Computed values

formula, case, theory, remark, vertical level above valence band (charge 0 to +1) [eV], vertical level below conduction band (charge 0 to +1) [eV]
amorphous SrTiO₃, "interstitial Cl atom (Clᵢ), mean value for the sites sampled", HSE06 hybrid DFT, this method missed its lab check; a learned potential made the glass; only 2 of 6 sites gave a value, -0.35, 5.17